DFT results

compound & space group & theory & result \\
\hline
Ta2NiO6 & Pbcn, No. 60 & r²SCAN+U & mean Bader charge on nickel atoms 1.42 e; mean Bader charge on tantalum atoms 3.00 e; mean Bader charge on oxygen atoms -1.24 e \\
FeCaGe2O6 & P2_1/c, No. 14 & r²SCAN+U & electron occupation of the 3d subshell per iron atom 6.2; normalized first moment of the occupied Fe 3d projected density of states about the VBM -3.26 eV; electron occupation of the 4s subshell per germanium atom 0.6; normalized first moment of the occupied Ge 4s projected density of states about the VBM -9.17 eV; electron occupation of the 4p subshell per germanium atom 1.0; normalized first moment of the occupied Ge 4p projected density of states about the VBM -6.17 eV \\
ThHf2N4 & Cmcm & r2SCAN & N(EF) with SOC 0.016 per eV per atom \\
Ba2Ag2TeSeF2 & P4mm & r²SCAN shifted to the HSE06 gap & zero-frequency electronic refractive index 2.36; high-frequency dielectric constant ε∞ 5.59; index of refraction at 589 nm 2.56; long-wavelength Δn 0.048; birefringence (λ = 589 nm) 0.112; threshold energy for direct absorption of 1 per micrometer 2.29 eV \\
MgSb2S4 & C2/m, No. 12 & HSE06 & computed energy gap 2.0 eV \\
CaBa2P2 & P2_1/c, No. 14 & r²SCAN+rVV10 & mean Bader charge on barium atoms 1.31 e; mean Bader charge on calcium atoms 1.36 e; mean Bader charge on phosphorus atoms -1.99 e \\
C2H9B3Cl2N4 & P-1 & r²SCAN+rVV10 & electron occupation of the 2p subshell per nitrogen atom 4.1; normalized first moment of the occupied N 2p projected density of states about the VBM -5.17 eV; electron occupation of the 3p subshell per chlorine atom 5.3; normalized first moment of the occupied Cl 3p projected density of states about the VBM -3.60 eV \\
GaNiYGe2 & Cmmm, No. 65 & r2SCAN & nearest-neighbour bond length d(Ni–Ge) 2.27 Å; nearest-neighbour bond length d(Ni–Ga) 2.39 Å; nearest-neighbour bond length d(Y–Ge) 3.05 Å \\
Na3TbHo2S6 & C2/m & r2SCAN & average volume per atom 22 Å3/atom \\
GaZn4Ag3Ba2 & P-4m2, No. 115 & r2SCAN & intraband plasma frequency 3.81 eV; rms band velocity at the Fermi level 5.13 ×10⁵ m/s; ρλ 19.5 ×10⁻¹⁶ Ω m²; plasma frequency along the direction where it is lowest 2.88 eV; Drude plasma energy (maximum over directions) 4.19 eV; ρλ product along the best axis 15.9 ×10⁻¹⁶ Ω m² \\
TiBa2Se4 & P2_1/m, No. 11 & r²SCAN+rVV10 & electron effective mass for density of states calculations 3.3 m_e; Nc at 300 K 1.5e+20 cm^-3; energy offset of the second conduction band from the first 0.09 eV; hole mass 1.1 m_e; valence band DOS mass 2.8 m_e; effective density of states for holes at T = 300 K 1.2e+20 cm^-3 \\
Al5RhNiSr & Imm2, No. 44 & r2SCAN & electron occupation of the 3d subshell per nickel atom 8.9; occupied Ni 3d band center relative to the Fermi level -2.21 eV; electron occupation of the 4d subshell per rhodium atom 8.6; occupied Rh 4d band center relative to the Fermi level -3.06 eV; electron occupation of the 3p subshell per aluminum atom 2.2; occupied Al 3p band center relative to the Fermi level -3.17 eV \\